r2SCAN+rVV10 run on Na2MgSnTe4 (I-42m) finished: lowest optic-mode frequency ω_opt,min = 52 cm-1, frequency of the highest optical mode at the Γ point (LO–TO splitting included) = 276 cm-1, vibrational frequency of sodium moving in phase with its own copies = 89 cm-1
r2SCAN+rVV10 run on Br2 Ge1 (P-3m1, No. 164) finished: lowest optic-mode frequency ω_opt,min = 37 cm-1, frequency of the highest optical mode at the Γ point (LO–TO splitting included) = 216 cm-1
r2SCAN+rVV10 run on Ba1 Cl2 (P-62m, No. 189) finished: lowest optic-mode frequency ω_opt,min = 47 cm-1, highest phonon frequency = 231 cm-1
r2SCAN+rVV10 run on Cs1 F2 Na1 (Fm-3m, No. 225) finished: lowest optic-mode frequency ω_opt,min = -51 cm-1
r2SCAN+rVV10 run on Cs1 Cu1 I3 Na1 (Cmcm, No. 63) finished: lowest optic-mode frequency ω_opt,min = 27 cm-1, frequency of the highest optical mode at the Γ point (LO–TO splitting included) = 195 cm-1, vibrational frequency of copper moving in phase with its own copies = 98 cm-1
r2SCAN+rVV10 run on Al1 Br4 K1 (I41/a, No. 88) finished: lowest optic-mode frequency ω_opt,min = 28 cm-1, frequency of the highest optical mode at the Γ point (LO–TO splitting included) = 425 cm-1, total width of the hyperbolic bands = 95 cm-1
r2SCAN+D4 run on Bi1 Br2 Li3 Se2 (P3m1, No. 156) finished: lowest optic-mode frequency ω_opt,min = 21 cm-1, frequency of the highest optical mode at the Γ point (LO–TO splitting included) = 398 cm-1, total width of the hyperbolic bands = 114 cm-1, lowest polar phonon frequency = 21 cm-1
r2SCAN+rVV10 run on Hg1 O3 V1 (P-1, No. 2) finished: lowest optic-mode frequency ω_opt,min = 46 cm-1, frequency of the highest optical mode at the Γ point (LO–TO splitting included) = 1019 cm-1
r2SCAN+rVV10 run on I2 Pb1 (P42/nmc, No. 137) finished: lowest optic-mode frequency ω_opt,min = -23 cm-1, highest phonon frequency = 118 cm-1
r2SCAN+rVV10 run on trigonal In2S3 finished: lowest optic-mode frequency ω_opt,min = -86 cm-1, frequency of the highest optical mode at the Γ point (LO–TO splitting included) = 323 cm-1
r2SCAN+D4 run on 3R-ZrCl2 finished: lowest optic-mode frequency ω_opt,min = 197 cm-1, frequency of the highest optical mode at the Γ point (LO–TO splitting included) = 350 cm-1, total width of the hyperbolic bands = 13 cm-1, lowest polar phonon frequency = 256 cm-1
r2SCAN+rVV10 run on Br4 Hg1 Pb1 (C2/m, No. 12) finished: lowest optic-mode frequency ω_opt,min = 26 cm-1, frequency of the highest optical mode at the Γ point (LO–TO splitting included) = 149 cm-1, total width of the hyperbolic bands = 83 cm-1
r2SCAN+rVV10 run on NaZnP (P4/nmm) finished: lowest optic-mode frequency ω_opt,min = 118 cm-1, frequency of the highest optical mode at the Γ point (LO–TO splitting included) = 326 cm-1, vibrational frequency of sodium moving in phase with its own copies = 161 cm-1